First-principles data

| formula | space group | case | theory | remark | result |
|---|---|---|---|---|---|
| RbAg2TlSe2 | P-3m1 | - | DFT (r2SCAN) | - | B$_0$ 35 GPa |
| ZrRhPdCu | Pmmm | - | DFT-PBEsol | - | heat of formation -0.64 eV/atom |
| MnFeCoNi | I$\bar{4}$m2 | at 3 GPa | MEAM (force field) | - | volume per atom 11.4 Å³ per atom |
| AgSbS | Pnma | - | PBEsol+D3(BJ) | doubtful: it includes the strain energy of another functional's geometry | heat of formation -0.03 eV/atom |
| WTiSn$_2$Se$_8$ | C2/m | - | DFT-PBEsol | - | density of states within about 0.4 eV of the Fermi energy 0.463 states/eV per atom |
| Nb$_5$Cu | P4/mmm | - | SevenNet-l3i5 (machine-learned potential) | - | heat of formation 0.03 eV/atom |
| NaFeP | P4/nmm | at 4.5 GPa | rSCAN | - | density of states within about 0.2 eV of the Fermi energy 0.379 states/eV per atom |
| Cu$_3$AsCl$_3$ | Pm | - | PET-OMAD-S (machine-learned potential) | - | B$_0$ 27 GPa |
| Ta$_2$TiSiC$_4$ | P3m1 | P3m1 order with 20% unlike pairs | MACE-MPA-0 (machine-learned potential) | - | heat of formation -0.08 eV/atom |
| KSbF6 | Fm-3m | - | DFT-PBEsol | - | G$_{VRH}$ 5.48 GPa; modulus of elasticity (Hill average) 14.75 GPa; single-crystal elastic constant C11 42.15 GPa; single-crystal elastic constant C12 2.96 GPa; single-crystal elastic constant C44 1.42 GPa |
| C4H4GaI3N2 | P-1 | -3.6% biaxial strain in the (010) plane, other dimensions held | HSE06+D3(BJ) | - | calculated minimum direct band gap 3.242 eV |
| CaCrCl$_6$ | R$\bar{3}$ | - | hybrid DFT (HSE06) | - | single-crystal elastic constant C44 18.22 GPa; maximum atom-resolved spin moment 2.123 μB; Poisson's ratio (Hill) 0.246; longitudinal wave speed c$_L$ in a polycrystal 3.723 km/s; polycrystalline shear wave velocity 2.161 km/s; Debye temperature (elastic) 244.3 K |